Relaxed structures from a DFT study of interstitial F at the In core of the 90° Shockley partial in InP (F-43m)

They can include metastable forms and reference structures, such as a clean host or a free molecule. Learned potentials proposed many of the starting structures, and made any amorphous part.

The defect in the dipole's cell (FIn288P288, charge +3), relaxed in r2SCAN:
577
Lattice="20.4103 -20.5032 0.021 22.9027 20.5032 -0.0398 0 0 16.707" pbc="T T T"
P 11.416 -10.671 0.022
P 25.873 -10.651 0.006
In 13.836 -9.796 0.01
In 21.085 -9.822 0.004
In 28.276 -9.816 0.01
P 21.136 -7.263 0.002
P 28.302 -7.265 0.011
In 8.944 -6.394 0.008
In 16.329 -6.399 0.002
In 23.545 -6.397 0.002
In 30.7 -6.425 0.027
P 30.78 -3.862 0.011
P 37.689 -3.925 0
P 16.474 -3.839 -0.003
P 23.694 -3.837 -0.006
In 18.926 -2.988 0.001
P 3.484 -0.465 0.003
P 19.337 -0.45 0.006
P 36.876 2.936 -0.006
P 22.071 2.989 -0.004
P 15.003 3.1 -0.005
In 17.386 3.908 0
In 24.493 3.866 -0.01
P 17.44 6.446 0.011
P 24.597 6.419 -0.004
P 31.884 6.359 0.039
In 34.306 7.245 -0.007
In 19.836 7.287 -0.001
In 27.02 7.261 0.001
P 12.647 9.81 -0.009
P 19.837 9.834 0.006
P 27.049 9.822 -0.006
In 15.044 10.642 0.036
In 22.234 10.691 -0.009
In 29.469 10.67 0.007
P 22.174 13.247 -0.015
P 29.434 13.236 -0.018
In 17.39 14.032 -0.002
In 24.576 14.093 -0.024
In 19.634 17.495 -0.032
In 31.869 3.779 0.113
P 15.003 13.185 0.091
In 14.563 0.591 0.211
In 33.183 -3.083 0.29
P 33.932 -0.613 0.902
In 12.041 0.65 1.451
P 36.004 -0.627 1.742
P 12.726 -3.675 1.973
P 30.049 -0.496 2.006
P 22.967 -0.433 2.04
In 25.406 0.449 1.983
In 40.842 0.45 2.038
P 11.448 3.079 1.992
In 6.747 3.911 2.003
In 13.812 3.989 2.044
In 23.217 17.509 2.046
P 22.843 20.058 2.042
P 17.622 -17.505 2.089
In 20.026 -16.642 2.092
P 19.908 -14.09 2.093
P 27.086 -14.058 2.08
In 15.025 -13.267 2.1
In 22.308 -13.232 2.091
P 15.033 -10.685 2.098
P 22.282 -10.679 2.091
P 29.451 -10.689 2.093
In 31.855 -9.885 2.093
In 10.214 -9.777 2.114
In 17.46 -9.83 2.095
In 24.678 -9.813 2.092
P 31.841 -7.353 2.098
P 17.517 -7.262 2.097
P 24.718 -7.261 2.089
P 10.23 -7.183 2.096
In 19.945 -6.413 2.091
In 27.118 -6.416 2.09
In 12.659 -6.281 2.053
P 20.102 -3.852 2.091
P 27.225 -3.86 2.078
P 5.198 -3.846 2.097
In 36.511 -3.139 2.103
In 7.626 -3.015 2.12
In 22.529 -2.97 2.079
In 29.621 -3.036 2.095
In 15.268 -2.948 2.065
P 7.119 -0.466 2.076
P 15.857 -0.449 2.148
In 4.656 0.434 2.058
In 18.252 0.435 2.12
P 4.393 2.985 2.067
P 18.501 2.984 2.09
P 25.715 2.995 2.062
In 35.542 3.719 2.08
In 28.17 3.826 2.072
In 20.905 3.858 2.086
P 35.506 6.316 2.069
P 21.002 6.412 2.089
P 28.244 6.392 2.082
P 13.846 6.506 2.086
In 30.678 7.234 2.132
In 9.072 7.277 2.053
In 16.257 7.286 2.097
In 23.406 7.279 2.086
P 16.246 9.823 2.119
P 23.43 9.836 2.083
P 30.705 9.818 2.095
In 18.64 10.673 2.096
In 25.841 10.685 2.081
P 18.582 13.221 2.096
P 25.797 13.247 2.069
In 20.968 14.088 2.076
In 28.211 14.093 2.072
P 20.833 16.644 2.057
In 34.222 -6.531 2.226
P 33.034 2.884 2.251
P 34.162 -3.996 2.412
In 32.351 0.417 2.652
P 12.07 -0.311 4.029
In 28.83 0.43 4.039
In 37.079 0.429 3.99
In 11.604 -2.858 4.134
P 26.444 -0.436 4.13
P 39.562 -0.436 4.055
P 14.913 2.999 4.128
P 36.849 2.972 4.149
In 39.285 3.841 4.129
In 10.355 3.902 4.107
P 10.264 6.441 4.148
P 24.433 16.645 4.139
In 19.634 17.528 4.133
P 21.228 -17.517 4.178
In 23.614 -16.645 4.176
P 16.273 -14.102 4.181
P 23.501 -14.099 4.18
In 18.69 -13.244 4.18
In 25.885 -13.231 4.172
P 11.419 -10.684 4.194
P 18.674 -10.685 4.18
P 25.852 -10.689 4.178
In 28.248 -9.861 4.175
In 13.829 -9.774 4.175
In 21.086 -9.829 4.179
P 21.138 -7.271 4.178
P 28.247 -7.325 4.179
P 13.857 -7.181 4.158
In 30.658 -6.585 4.192
In 16.314 -6.387 4.181
In 23.543 -6.4 4.175
In 9.022 -6.288 4.188
P 30.638 -4.065 4.168
P 37.7 -3.9 4.205
P 16.436 -3.82 4.182
P 23.686 -3.845 4.168
P 9.056 -3.667 4.18
In 3.93 -3.009 4.177
In 18.911 -2.987 4.174
In 26.092 -2.981 4.163
P 3.543 -0.456 4.162
P 19.423 -0.46 4.179
In 1.124 0.437 4.15
In 14.609 0.448 4.162
In 21.844 0.443 4.156
In 7.81 0.676 4.162
P 29.358 2.948 4.184
P 22.098 2.993 4.163
P 7.924 3.151 4.154
In 17.327 3.848 4.167
In 24.518 3.863 4.154
P 31.879 6.35 4.244
P 17.409 6.4 4.184
P 24.618 6.423 4.165
In 34.308 7.229 4.163
In 12.651 7.31 4.171
In 19.812 7.26 4.175
In 27.039 7.278 4.167
P 12.636 9.838 4.181
P 19.827 9.812 4.179
P 27.076 9.847 4.165
In 15.049 10.627 4.214
In 22.224 10.679 4.172
In 29.498 10.715 4.175
P 22.17 13.236 4.164
P 29.499 13.301 4.156
In 17.391 14.05 4.19
In 24.57 14.087 4.156
In 31.852 3.77 4.334
P 15.022 13.161 4.267
In 32.924 -3.12 4.492
P 32.25 -0.633 5.129
P 30.172 -0.63 5.951
P 36.12 -0.5 6.135
In 40.813 0.438 6.143
In 29.581 -3.122 6.241
In 7.632 -3.012 6.241
P 15.783 -0.427 6.249
In 18.246 0.436 6.227
In 25.364 0.463 6.25
P 4.393 2.987 6.245
In 13.872 3.945 6.222
In 20.917 3.856 6.246
In 28.134 3.855 6.246
In 9.068 7.296 6.23
P 25.801 13.246 6.242
In 20.971 14.099 6.248
In 28.214 14.091 6.239
P 20.832 16.657 6.224
In 23.218 17.521 6.224
P 22.85 20.071 6.187
P 17.601 -17.514 6.26
In 20.014 -16.655 6.264
P 19.898 -14.1 6.271
P 27.084 -14.041 6.272
In 15.068 -13.224 6.269
In 22.3 -13.242 6.271
P 15.05 -10.655 6.258
P 22.274 -10.687 6.27
P 29.452 -10.672 6.266
In 31.854 -9.863 6.297
In 10.216 -9.788 6.282
In 17.476 -9.819 6.267
In 24.67 -9.821 6.264
P 17.528 -7.256 6.26
P 24.704 -7.271 6.266
P 31.843 -7.329 6.304
P 10.228 -7.194 6.279
In 19.954 -6.408 6.265
In 27.106 -6.444 6.269
In 12.667 -6.322 6.269
P 27.188 -3.893 6.263
P 5.204 -3.845 6.26
P 20.108 -3.85 6.258
P 12.739 -3.715 6.283
In 15.266 -2.964 6.299
In 22.535 -2.974 6.258
In 36.504 -3.046 6.276
P 7.111 -0.456 6.269
P 22.953 -0.435 6.265
In 4.653 0.437 6.258
In 11.486 0.629 6.313
P 18.502 2.989 6.253
P 25.692 3.006 6.255
P 11.46 3.129 6.27
In 35.637 3.843 6.279
In 6.736 3.932 6.282
P 21.007 6.412 6.26
P 28.232 6.414 6.264
P 35.555 6.403 6.254
P 13.845 6.471 6.253
In 16.254 7.283 6.27
In 23.414 7.275 6.252
In 30.664 7.258 6.308
P 16.245 9.819 6.302
P 23.435 9.834 6.257
P 30.699 9.833 6.271
In 18.642 10.664 6.267
In 25.847 10.682 6.252
P 18.592 13.21 6.268
In 34.235 -6.521 6.371
P 33.219 2.941 6.432
P 34.187 -3.981 6.488
In 33.842 0.466 6.823
P 10.418 -0.565 8.248
In 29.132 0.437 8.193
In 37.357 0.406 8.166
P 21.224 -17.519 8.349
P 13.891 -7.235 8.335
In 11.282 -3.044 8.313
In 26.102 -2.957 8.345
P 39.745 -0.452 8.274
P 19.353 -0.445 8.342
P 26.642 -0.431 8.264
In 1.127 0.433 8.329
In 21.773 0.447 8.334
P 36.878 2.938 8.345
P 7.928 3.049 8.346
P 22.076 2.993 8.344
P 29.392 2.977 8.313
P 15.048 3.213 8.349
In 24.498 3.869 8.342
In 39.289 3.856 8.323
In 10.274 3.985 8.348
P 24.599 6.422 8.349
P 10.253 6.501 8.332
In 34.305 7.242 8.347
In 12.665 7.284 8.35
P 27.048 9.823 8.348
In 22.245 10.705 8.346
P 29.427 13.232 8.339
P 22.184 13.26 8.338
In 24.587 14.106 8.333
P 24.457 16.665 8.311
In 19.636 17.497 8.32
In 23.609 -16.648 8.36
P 16.277 -14.089 8.362
P 23.51 -14.094 8.355
In 18.694 -13.235 8.362
In 25.883 -13.186 8.354
P 11.415 -10.675 8.378
P 18.672 -10.674 8.361
P 25.871 -10.644 8.352
In 13.84 -9.813 8.355
In 21.086 -9.821 8.359
In 28.274 -9.808 8.351
P 21.136 -7.261 8.359
P 28.301 -7.259 8.358
In 8.938 -6.42 8.371
In 16.334 -6.412 8.355
In 23.545 -6.395 8.357
In 30.7 -6.422 8.38
P 8.841 -3.855 8.37
P 30.779 -3.86 8.365
P 37.691 -3.924 8.353
P 16.49 -3.847 8.353
P 23.693 -3.835 8.351
In 3.962 -2.99 8.361
In 18.943 -2.986 8.351
P 3.582 -0.438 8.379
In 8.087 0.511 8.407
F 13.069 0.56 8.432
In 15.18 0.725 8.387
In 17.459 3.964 8.355
P 31.882 6.357 8.393
P 17.46 6.487 8.362
In 19.861 7.309 8.353
In 27.021 7.261 8.354
P 12.651 9.813 8.351
P 19.848 9.852 8.359
In 15.048 10.646 8.393
In 29.466 10.665 8.362
P 15.005 13.188 8.446
In 17.392 14.034 8.352
In 31.868 3.778 8.467
In 33.182 -3.082 8.644
P 33.931 -0.612 9.255
P 36.004 -0.626 10.093
In 11.59 0.598 10.154
P 12.748 -3.761 10.329
In 25.39 0.448 10.346
P 17.625 -17.504 10.439
In 20.031 -16.643 10.442
P 19.911 -14.091 10.445
P 27.074 -14.035 10.432
In 22.312 -13.234 10.445
P 22.284 -10.68 10.443
P 29.445 -10.652 10.443
In 24.679 -9.813 10.446
P 24.718 -7.261 10.443
In 12.668 -6.353 10.403
In 19.945 -6.407 10.448
In 27.118 -6.415 10.441
P 27.224 -3.86 10.431
In 15.265 -2.966 10.407
In 22.528 -2.968 10.437
In 29.621 -3.035 10.449
P 30.048 -0.496 10.362
P 22.943 -0.428 10.414
In 40.853 0.452 10.378
P 4.381 2.984 10.426
P 18.518 2.989 10.445
P 25.709 2.993 10.418
P 11.421 3.1 10.419
In 35.543 3.718 10.433
In 28.166 3.822 10.427
In 6.722 3.935 10.423
In 20.923 3.864 10.441
P 35.507 6.315 10.423
P 21.01 6.417 10.444
P 28.241 6.389 10.436
P 13.841 6.468 10.446
In 9.047 7.323 10.415
In 23.414 7.284 10.441
P 23.436 9.842 10.438
In 25.846 10.694 10.436
P 18.583 13.22 10.449
P 25.806 13.257 10.425
In 20.969 14.09 10.43
In 28.22 14.112 10.432
P 20.836 16.646 10.409
In 23.22 17.512 10.399
P 22.857 20.062 10.371
In 15.027 -13.269 10.453
P 15.034 -10.687 10.451
In 31.858 -9.879 10.452
In 10.21 -9.789 10.472
In 17.46 -9.828 10.452
P 17.516 -7.256 10.458
P 31.843 -7.348 10.451
P 10.223 -7.197 10.46
P 5.216 -3.824 10.459
P 20.098 -3.843 10.453
In 36.512 -3.137 10.456
In 7.629 -2.932 10.485
P 15.863 -0.445 10.487
In 4.752 0.442 10.489
In 18.291 0.434 10.472
In 13.82 3.94 10.454
In 30.675 7.229 10.487
In 16.251 7.277 10.457
P 16.244 9.816 10.475
P 30.7 9.811 10.45
In 18.638 10.671 10.451
In 34.225 -6.528 10.581
P 7.209 -0.382 10.594
P 33.034 2.884 10.605
P 34.164 -3.993 10.766
In 32.351 0.417 11.006
P 12.366 -0.476 12.308
In 37.082 0.43 12.339
P 39.565 -0.435 12.395
In 28.827 0.429 12.394
P 21.218 -17.516 12.532
In 23.606 -16.647 12.538
P 16.274 -14.1 12.535
P 23.5 -14.098 12.535
In 18.692 -13.244 12.532
In 25.884 -13.228 12.538
P 18.675 -10.683 12.534
P 25.849 -10.684 12.535
In 13.833 -9.784 12.535
In 21.088 -9.829 12.533
In 28.242 -9.85 12.535
P 21.138 -7.27 12.532
P 28.246 -7.316 12.534
P 13.861 -7.195 12.525
In 30.659 -6.582 12.546
In 16.308 -6.37 12.538
In 23.544 -6.402 12.53
In 9.016 -6.267 12.547
P 30.639 -4.062 12.522
P 16.422 -3.794 12.544
P 23.684 -3.846 12.524
P 9.043 -3.647 12.546
In 3.923 -2.999 12.535
In 11.607 -2.955 12.477
In 18.902 -2.975 12.534
In 26.091 -2.985 12.519
P 3.514 -0.456 12.511
P 26.439 -0.439 12.487
In 1.111 0.439 12.494
In 21.792 0.442 12.528
P 29.356 2.946 12.538
P 14.95 3.006 12.515
P 22.09 2.99 12.525
P 36.851 2.972 12.501
P 7.874 3.114 12.505
In 39.286 3.842 12.481
In 17.353 3.861 12.53
In 24.512 3.859 12.511
In 10.242 3.993 12.531
P 17.414 6.407 12.541
P 24.616 6.42 12.521
P 10.255 6.515 12.494
In 34.308 7.225 12.518
In 12.659 7.308 12.534
In 19.816 7.264 12.53
In 27.036 7.276 12.521
P 12.644 9.839 12.533
P 19.828 9.814 12.534
P 27.076 9.846 12.519
In 22.224 10.68 12.526
In 29.497 10.717 12.529
P 22.169 13.236 12.518
P 29.5 13.303 12.512
In 17.393 14.051 12.543
In 24.569 14.088 12.511
P 24.429 16.644 12.492
In 19.634 17.529 12.484
P 11.42 -10.689 12.551
P 37.701 -3.899 12.558
P 19.348 -0.438 12.592
In 14.732 0.468 12.578
P 31.878 6.347 12.598
In 15.053 10.629 12.571
P 15.025 13.163 12.621
In 8.348 0.599 12.72
In 31.85 3.768 12.688
In 32.925 -3.118 12.845
P 32.252 -0.631 13.483
In 10.831 0.595 14.04
P 30.173 -0.63 14.303
P 36.125 -0.498 14.487
In 40.798 0.436 14.491
P 11.437 3.04 14.547
P 22.826 20.067 14.527
P 17.595 -17.515 14.615
In 20.007 -16.654 14.618
P 19.898 -14.099 14.625
P 27.079 -14.052 14.633
In 15.069 -13.222 14.626
In 22.301 -13.243 14.624
P 15.05 -10.652 14.622
P 22.275 -10.688 14.624
P 29.447 -10.658 14.624
In 31.853 -9.862 14.646
In 10.213 -9.785 14.635
In 17.475 -9.812 14.62
In 24.672 -9.824 14.623
P 24.706 -7.273 14.622
P 10.226 -7.193 14.629
P 17.524 -7.248 14.614
In 19.951 -6.405 14.618
In 27.107 -6.446 14.628
In 12.663 -6.321 14.633
P 5.191 -3.858 14.609
P 27.19 -3.895 14.619
P 20.099 -3.847 14.613
In 29.582 -3.122 14.596
In 22.527 -2.975 14.613
In 36.505 -3.045 14.63
In 7.592 -2.938 14.609
P 6.969 -0.443 14.615
P 22.935 -0.435 14.619
In 4.602 0.437 14.618
In 25.351 0.461 14.602
P 4.372 2.989 14.608
P 18.493 2.979 14.619
P 25.688 3.003 14.611
In 20.904 3.848 14.61
In 35.638 3.843 14.632
In 6.731 3.91 14.608
In 13.819 3.89 14.608
In 28.13 3.853 14.6
P 13.838 6.432 14.604
P 21 6.405 14.616
P 28.231 6.412 14.617
P 35.557 6.403 14.609
In 9.054 7.311 14.592
In 16.238 7.262 14.633
In 23.407 7.269 14.608
P 23.43 9.827 14.611
P 30.698 9.832 14.624
In 18.636 10.655 14.623
In 25.842 10.675 14.607
P 18.588 13.203 14.621
P 25.795 13.237 14.596
In 20.966 14.093 14.602
In 28.207 14.087 14.593
P 20.825 16.651 14.577
In 23.209 17.517 14.576
P 31.843 -7.327 14.656
In 34.235 -6.52 14.725
P 12.732 -3.726 14.652
In 15.239 -2.924 14.658
In 18.123 0.439 14.67
In 30.662 7.257 14.662
P 16.241 9.804 14.656
P 34.188 -3.979 14.841
P 15.651 -0.383 14.776
P 33.22 2.941 14.785
In 33.845 0.465 15.176
P 10.549 -0.435 16.407
In 29.135 0.438 16.543
In 37.358 0.405 16.523
In 11.258 -2.912 16.634
P 39.745 -0.452 16.632
P 26.647 -0.432 16.607
In 10.281 3.936 16.621
P 21.212 -17.517 16.708
In 23.6 -16.644 16.708
P 16.277 -14.09 16.718
P 23.507 -14.092 16.714
In 18.693 -13.235 16.714
In 25.887 -13.194 16.708
P 18.672 -10.674 16.712
P 13.883 -7.216 16.706
P 8.848 -3.83 16.701
In 3.944 -3.005 16.7
In 26.102 -2.958 16.698
In 1.063 0.431 16.685
In 8.166 0.437 16.654
In 21.755 0.444 16.69
P 7.936 2.996 16.665
P 29.394 2.978 16.665
In 39.286 3.855 16.678
P 10.255 6.466 16.664
In 12.657 7.279 16.685
P 24.44 16.651 16.664
